Calculated properties

1. cubic InAl3P4 in P-43m, Ta_{Al} center, alloy with an ordered atomic arrangement: DD-RSH-CAM (remark: a charge may not be stable) lowest thermodynamically stable charge state -1 e
2. h-BN in P63/mmc, interstitial P: r²SCAN+rVV10 with HSE06 band edges (remark: a lower state may be missing; a further charge may be stable) lowest thermodynamically stable charge state -3 e
3. α-BeO, Ag replacing Be: r²SCAN with HSE06 band edges (remark: a further charge may be stable; this method missed its lab check) lowest thermodynamically stable charge state -3 e
4. orthorhombic zirconium oxide in Pca21, Co_{i} center: DD-RSH-CAM (remark: a lower state may be missing; a charge may not be stable; a further charge may be stable; this method missed its lab check) lowest thermodynamically stable charge state -3 e
5. monoclinic arsenic(III) selenide in C2/m, Bi_{Se} center, 4i lattice site, nearest-neighbour shell of 3 As atoms, mean separation 2.58 Å: r²SCAN+rVV10 with HSE06 band edges (remark: this method missed its lab check) lowest thermodynamically stable charge state -1 e
6. fluorite calcium difluoride, Au_{i} center: HSE06 (remark: a lower state may be missing; the guest may have taken a host atom's site; a further charge may be stable; this method missed its lab check) lowest thermodynamically stable charge state -1 e
7. hafnium zirconate in Cmmm, Pt_{i} center: HSE06 (remark: a further charge may be stable; a lower state may be missing; the carriers may be the host's own; a charge may not be stable; this method missed its lab check) lowest thermodynamically stable charge state -4 e
8. zircon (ZrSiO4), Pt_{i} center: DD-RSH-CAM (remark: a further charge may be stable; a lower state may be missing; the carriers may be the host's own; a charge may not be stable; this method missed its lab check) lowest thermodynamically stable charge state -3 e
9. cubic In3AlAs4 in P-43m, Rh_{Al} center, alloy with an ordered atomic arrangement: DD-RSH-CAM lowest thermodynamically stable charge state -1 e